Computed values

[DFT (r2SCAN)] La3GaO [C2/m], neutral O vacancy, 30-atom cell, from the pure elements: E_form = 6.3 eV
[DFT (PBEsol)] H3CuZnO3Cl [P21/m, monoclinic], neutral oxygen vacancy (site 1 of 2), 36-atom host supercell, chemical potentials taken from the elemental phases: E_form = 2.5 eV
[DFT (PBEsol)] SrPd4Bi2 intermetallic [I4/mcm, tetragonal], neutral palladium antisite on the bismuth site, 28-atom host supercell, chemical potentials taken from the elemental phases (remark: doubtful): E_form = 1.1 eV
[DFT (r2SCAN)] Cu7BiO12 [Im-3], neutral Bi-on-Cu antisite (4-fold site), 40-atom cell, from the pure elements: E_form = -0.5 eV
[r²SCAN+D3(BJ)-ATM] copper tantalum vanadium telluride (Cu6TaVTe8) [P-4m2, tetragonal], neutral copper vacancy (site 1 of 3), 32-atom host supercell, chemical potentials taken from the elemental phases: E_form = 1.0 eV
[TM] In6Al2P5As3 [P1, triclinic], neutral indium vacancy (site 2 of 6), 32-atom host supercell, chemical potentials taken from the elemental phases (remark: doubtful: it includes the strain energy of another functional's geometry): E_form = 3.8 eV
[rev-vdW-DF2] Cd3SeTe2 [Cm, monoclinic], neutral cadmium vacancy (site 4 of 6), 36-atom host supercell, chemical potentials taken from the elemental phases (remark: doubtful: it includes the strain energy of another functional's geometry): E_form = 2.5 eV
[r²SCAN+rVV10] SnGeSi6 [P3m1, trigonal], neutral germanium self-interstitial, 32-atom host supercell, chemical potentials taken from the elemental phases: E_form = 3.6 eV